Calculated properties

Task: estimate the SevenNet-0 (machine-learned potential) result for rhombohedral NaBiF4 [R-3m, #166].
Answer: formation energy -2.5 eV per atom